Calculated properties

the reaction SiBr2I2* → SiBrI2* + Br* on Si-terminated C49-TiSi2(021) (axes a < c < b) by harmonic transition-state theory on optB88-vdW//rev-vdW-DF2 (remark: the same calculation in rev-vdW-DF2 missed its lab check on barriers; the path may rise further; only an estimate, as no saddle converged) -> log₁₀ of the forward rate constant k_f (s⁻¹) at 200 °C 13.0, log₁₀ of the forward rate constant k_f (s⁻¹) at 300 °C 13.1, log₁₀ of the forward rate constant k_f (s⁻¹) at 400 °C 13.1, log10 γ at 300 °C, γ = reaction probability per gas-surface collision 0.0
reaction Ir(EtCp)(chd)* → Ir(cyclo[CH2CHCHCHCHCH])(EtCp)* + H* on Ir(111), chd: 1,3-cyclohexadiene by harmonic transition-state theory on r2SCAN+rVV10//rev-vdW-DF2 (remark: the same calculation in rev-vdW-DF2 missed its lab check on barriers) -> log₁₀ of the forward rate constant k_f (s⁻¹) at 200 °C 7.0, log₁₀ of the forward rate constant k_f (s⁻¹) at 300 °C 8.2, log₁₀ of the forward rate constant k_f (s⁻¹) at 400 °C 9.1, log₁₀(k_−1/s⁻¹), reverse step, per site with θ = 1 for each reacting adsorbate, T = 300 °C -17.6, log10 γ at 300 °C, γ = reaction probability per gas-surface collision 0.0
elementary step SiHBr₃* → SiHBr₂* + Br* on the Si-terminated (210) surface of TiSi (cell with b < c < a) by harmonic transition-state theory on RPBE//rev-vdW-DF2 (remark: it probably has a faster way to split) -> log₁₀ of the forward rate constant k_f (s⁻¹) at 200 °C 10.9, log₁₀ of the forward rate constant k_f (s⁻¹) at 300 °C 11.2, log₁₀ of the forward rate constant k_f (s⁻¹) at 400 °C 11.4, log₁₀(k_−1/s⁻¹), reverse step, per site with θ = 1 for each reacting adsorbate, T = 300 °C 4.8, log10 γ at 300 °C, γ = reaction probability per gas-surface collision -2.0
the reaction MoO(C2H4)Cl3* → MoOCl3* + C2H4* on Mo(110) by harmonic transition-state theory on RPBE//rev-vdW-DF2 (remark: only an estimate, as no saddle converged) -> log₁₀ of the forward rate constant k_f (s⁻¹) at 200 °C 4.3, log₁₀ of the forward rate constant k_f (s⁻¹) at 300 °C 6.1, log₁₀ of the forward rate constant k_f (s⁻¹) at 400 °C 7.4, log₁₀(k_−1/s⁻¹), reverse step, per site with θ = 1 for each reacting adsorbate, T = 300 °C 0.9
reaction Rh(C2H4)2(acac)* + O* → Rh(CH3C(O)CHC(CH2)O)(C2H4)2* + OH* on Rh(211), acac: acetylacetonate by harmonic transition-state theory on rev-vdW-DF2 (remark: this method missed its lab check on barriers) -> log10 of the forward reaction rate per site in s⁻¹ at unit coverages and 200 °C 3.9, log10 of the forward reaction rate per site in s⁻¹ at unit coverages and 300 °C 5.4, log10 of the forward reaction rate per site in s⁻¹ at unit coverages and 400 °C 6.4, log₁₀(k_−1/s⁻¹), reverse step, per site with θ = 1 for each reacting adsorbate, T = 300 °C -8.4
the reaction C2H6* → 2 CH3* on Ru(10-11) by harmonic transition-state theory on r2SCAN+rVV10//rev-vdW-DF2 (remark: the same calculation in rev-vdW-DF2 missed its lab check on barriers; only an estimate, as no saddle converged) -> log₁₀ of the forward rate constant k_f (s⁻¹) at 200 °C -4.1, log₁₀ of the forward rate constant k_f (s⁻¹) at 300 °C -1.1, log₁₀ of the forward rate constant k_f (s⁻¹) at 400 °C 1.0, log₁₀(k_−1/s⁻¹), reverse step, per site with θ = 1 for each reacting adsorbate, T = 300 °C -9.6, log10 γ at 300 °C, γ = reaction probability per gas-surface collision -11.6
SiHCl(a) → SiCl(a) + H(a) on Ti₅Si₃(0001)-Si/Ti by harmonic transition-state theory on r2SCAN+rVV10//rev-vdW-DF2 (remark: the same calculation in rev-vdW-DF2 missed its lab check on barriers; run without spin, with rev-vdW-DF2's change with spin added; the program warned about an electronic state; the barrier may be too low, as DFT didn't follow the whole path) -> log₁₀ of the forward rate constant k_f (s⁻¹) at 200 °C 4.5, log₁₀ of the forward rate constant k_f (s⁻¹) at 300 °C 6.0, log₁₀ of the forward rate constant k_f (s⁻¹) at 400 °C 7.0, log₁₀(k_−1/s⁻¹), reverse step, per site with θ = 1 for each reacting adsorbate, T = 300 °C 0.8
CH₃CCC(CH₃)O(a) → CH₃CCCCH₃(a) + O(a) on NiAl(110)-Al/Ni by harmonic transition-state theory on optB88-vdW//rev-vdW-DF2 (remark: the same calculation in rev-vdW-DF2 missed its lab check on barriers) -> log₁₀ of the forward rate constant k_f (s⁻¹) at 200 °C 4.4, log₁₀ of the forward rate constant k_f (s⁻¹) at 300 °C 5.8, log₁₀ of the forward rate constant k_f (s⁻¹) at 400 °C 6.9, log₁₀(k_−1/s⁻¹), reverse step, per site with θ = 1 for each reacting adsorbate, T = 300 °C 2.6, log10 γ at 300 °C, γ = reaction probability per gas-surface collision 0.0
reaction Ta(Cp)* → Ta* + (Cp)* on N-terminated ε-TaN(10-11) by harmonic transition-state theory on rev-vdW-DF2 (remark: this method missed its lab check on barriers; the saddle has no imaginary mode on a rigid slab) -> log₁₀ of the forward rate constant k_f (s⁻¹) at 200 °C -19.3, log₁₀ of the forward rate constant k_f (s⁻¹) at 300 °C -13.8, log₁₀ of the forward rate constant k_f (s⁻¹) at 400 °C -10.0, log₁₀(k_−1/s⁻¹), reverse step, per site with θ = 1 for each reacting adsorbate, T = 300 °C -1.9
decomposition of surface-bound CH₃C(CH₃)NC(CH₃)(O)O to surface-bound CH₃C(CH₃)NC(CH₃)O and oxygen adatom on Cu(111) by harmonic transition-state theory on r2SCAN+rVV10//rev-vdW-DF2 (remark: the same calculation in rev-vdW-DF2 missed its lab check on barriers) -> log₁₀ of the forward rate constant k_f (s⁻¹) at 200 °C 9.7, log₁₀ of the forward rate constant k_f (s⁻¹) at 300 °C 10.3, log₁₀ of the forward rate constant k_f (s⁻¹) at 400 °C 10.7, log₁₀(k_−1/s⁻¹), reverse step, per site with θ = 1 for each reacting adsorbate, T = 300 °C 9.1
Ti(NH)Br₃(a) → TiNBr₃(a) + H(a) on TiN(100)-N/Ti by harmonic transition-state theory on RPBE//rev-vdW-DF2 -> log₁₀ of the forward rate constant k_f (s⁻¹) at 200 °C -3.7, log₁₀ of the forward rate constant k_f (s⁻¹) at 300 °C -0.8, log₁₀ of the forward rate constant k_f (s⁻¹) at 400 °C 1.2, log₁₀(k_−1/s⁻¹), reverse step, per site with θ = 1 for each reacting adsorbate, T = 300 °C 6.7
decomposition of adsorbed Mo(N(CH₃)₂)(NH) to adsorbed Mo(NH) and N(CH₃)₂ on the (001) surface of β-Mo₂N terminated by molybdenum and nitrogen by harmonic transition-state theory on RPBE//rev-vdW-DF2 -> log₁₀ of the forward rate constant k_f (s⁻¹) at 200 °C -6.5, log₁₀ of the forward rate constant k_f (s⁻¹) at 300 °C -3.1, log₁₀ of the forward rate constant k_f (s⁻¹) at 400 °C -0.8
reaction OH* → H* + O* on Si-terminated tetragonal MoSi2(112) precovered with 7.3 O per nm², cell cross-section 1.24 nm^2 by harmonic transition-state theory on optB88-vdW//rev-vdW-DF2 (remark: the same calculation in rev-vdW-DF2 missed its lab check on clean surfaces' barriers; the surface itself rearranges; the layer rearranges into a lower form than its reference; the layer has a lower arrangement that the search missed; counts from the reactant's rearranged layer; may include a further rebuilding of the surface) -> log₁₀ of the forward rate constant k_f (s⁻¹) at 200 °C 10.3, log₁₀ of the forward rate constant k_f (s⁻¹) at 300 °C 10.8, log₁₀ of the forward rate constant k_f (s⁻¹) at 400 °C 11.1, log₁₀(k_−1/s⁻¹), reverse step, per site with θ = 1 for each reacting adsorbate, T = 300 °C -0.5
step with initial state cyclo[CH(O)CHCHCHCH]* and final state CHCHCHCHCHO* on Co (0001) by harmonic transition-state theory on optB88-vdW//rev-vdW-DF2 (remark: the same calculation in rev-vdW-DF2 missed its lab check on barriers) -> log₁₀ of the forward rate constant k_f (s⁻¹) at 200 °C 8.4, log₁₀ of the forward rate constant k_f (s⁻¹) at 300 °C 9.2, log₁₀ of the forward rate constant k_f (s⁻¹) at 400 °C 9.7, log10 k_b(300 °C) in s⁻¹, backward reaction 6.5
dissociation of adsorbed CH₃N(CH₃)CH₂CN(CH₂)CH₃ into adsorbed CH₃N(CH₂)CCH₂ and N(CH₃)₂ on the Si-terminated NiSi₂(111) surface by harmonic transition-state theory on optB88-vdW//rev-vdW-DF2 (remark: the same calculation in rev-vdW-DF2 missed its lab check on barriers) -> log₁₀ of the forward rate constant k_f (s⁻¹) at 200 °C 9.0, log₁₀ of the forward rate constant k_f (s⁻¹) at 300 °C 9.8, log₁₀ of the forward rate constant k_f (s⁻¹) at 400 °C 10.5, log₁₀(k_−1/s⁻¹), reverse step, per site with θ = 1 for each reacting adsorbate, T = 300 °C 2.4
reaction Al(CH₃)Br₂* → AlBr₂* + CH₃* on Al-terminated γ-TiAl(110) by harmonic transition-state theory on rev-vdW-DF2 (remark: this method missed its lab check on barriers) -> log₁₀ of the forward rate constant k_f (s⁻¹) at 200 °C 8.9, log₁₀ of the forward rate constant k_f (s⁻¹) at 300 °C 9.5, log₁₀ of the forward rate constant k_f (s⁻¹) at 400 °C 9.9, log₁₀(k_−1/s⁻¹), reverse step, per site with θ = 1 for each reacting adsorbate, T = 300 °C 11.0, log10 γ at 300 °C, γ = reaction probability per gas-surface collision 0.0
AlH(CH₃)₂Cl(a) → Al(CH₃)₂Cl(a) + H(a) on RhAl(110)-Al/Rh by harmonic transition-state theory on rev-vdW-DF2 (remark: this method missed its lab check on barriers; a bond is so stretched that an adsorbate may be little more than its pieces) -> log₁₀ of the forward rate constant k_f (s⁻¹) at 200 °C 12.8, log₁₀ of the forward rate constant k_f (s⁻¹) at 300 °C 12.8, log₁₀ of the forward rate constant k_f (s⁻¹) at 400 °C 12.8
decomposition of surface-bound CH₃C(C)C to surface-bound CH₂C(C)C and hydrogen adatom on Ni(111) by harmonic transition-state theory on optB88-vdW//rev-vdW-DF2 (remark: the same calculation in rev-vdW-DF2 missed its lab check on barriers) -> log₁₀ of the forward rate constant k_f (s⁻¹) at 200 °C -0.8, log₁₀ of the forward rate constant k_f (s⁻¹) at 300 °C 1.5, log₁₀ of the forward rate constant k_f (s⁻¹) at 400 °C 3.2, log₁₀(k_−1/s⁻¹), reverse step, per site with θ = 1 for each reacting adsorbate, T = 300 °C 6.7
the reaction CHC* → C2* + H* on Si-terminated PtSi(011) (axes b < a < c) by harmonic transition-state theory on optB88-vdW//rev-vdW-DF2 (remark: the same calculation in rev-vdW-DF2 missed its lab check on barriers) -> log₁₀ of the forward rate constant k_f (s⁻¹) at 200 °C -8.2, log₁₀ of the forward rate constant k_f (s⁻¹) at 300 °C -4.6, log₁₀ of the forward rate constant k_f (s⁻¹) at 400 °C -2.1, log₁₀(k_−1/s⁻¹), reverse step, per site with θ = 1 for each reacting adsorbate, T = 300 °C 3.5
Al(CH₃)₃Cl* + RuCl₃* → Al(CH₃)₂Cl* + Ru(CH₃)Cl₃* on RuAl(100) (Al termination) by harmonic transition-state theory on rev-vdW-DF2 (remark: this method missed its lab check on barriers; an adsorbate has partly split; a bond is so stretched that an adsorbate may be little more than its pieces; close to its periodic image, so may depend on the cell's size; the barrier may be far too high, as the path may not begin at the reactant's lowest pose; only an estimate, as no saddle converged) -> log10 of the forward reaction rate per site in s⁻¹ at unit coverages and 200 °C -0.6, log10 of the forward reaction rate per site in s⁻¹ at unit coverages and 300 °C 1.5, log10 of the forward reaction rate per site in s⁻¹ at unit coverages and 400 °C 3.0
formation of Rh(PF₃)₄* and H₂* from RhH(PF₃)₄* and H* on the Si-terminated (011) facet of MnP-type RhSi (b < a < c setting) by harmonic transition-state theory on RPBE//rev-vdW-DF2 -> log10 of the forward reaction rate per site in s⁻¹ at unit coverages and 200 °C 0.7, log10 of the forward reaction rate per site in s⁻¹ at unit coverages and 300 °C 2.6, log10 of the forward reaction rate per site in s⁻¹ at unit coverages and 400 °C 4.0, log₁₀(k_−1/s⁻¹), reverse step, per site with θ = 1 for each reacting adsorbate, T = 300 °C 8.3
reaction H2O* + O* → 2 OH* on Al-terminated θ-CuAl2(001) by harmonic transition-state theory on RPBE//rev-vdW-DF2 -> log10 of the forward reaction rate per site in s⁻¹ at unit coverages and 200 °C 11.9, log10 of the forward reaction rate per site in s⁻¹ at unit coverages and 300 °C 12.0, log10 of the forward reaction rate per site in s⁻¹ at unit coverages and 400 °C 12.1, log₁₀(k_−1/s⁻¹), reverse step, per site with θ = 1 for each reacting adsorbate, T = 300 °C 10.7
loss of one Br atom from adsorbed Al(C₂H₅)Br to the surface, forming Al(C₂H₅)* and Br*, on Al-terminated Al₃Ti(110) by harmonic transition-state theory on r2SCAN+rVV10//rev-vdW-DF2 (remark: the same calculation in rev-vdW-DF2 missed its lab check on barriers) -> log₁₀ of the forward rate constant k_f (s⁻¹) at 200 °C 10.6, log₁₀ of the forward rate constant k_f (s⁻¹) at 300 °C 11.0, log₁₀ of the forward rate constant k_f (s⁻¹) at 400 °C 11.2, log₁₀(k_−1/s⁻¹), reverse step, per site with θ = 1 for each reacting adsorbate, T = 300 °C 12.3
SiFI* → SiI* + F* step on the Si-terminated IrSi(011) slab (axes b < a < c) by harmonic transition-state theory on rev-vdW-DF2 (remark: this method missed its lab check on barriers) -> log₁₀ of the forward rate constant k_f (s⁻¹) at 200 °C 7.1, log₁₀ of the forward rate constant k_f (s⁻¹) at 300 °C 8.1, log₁₀ of the forward rate constant k_f (s⁻¹) at 400 °C 8.7